Calculated properties

At the LDA (VWN) level, L12 Ni3Sn (space group Pm-3m) shows a density of states within about 0.2 eV of the Fermi level of 0.701 states/eV per atom and a mean Fermi velocity of 1.485 10⁵ m/s.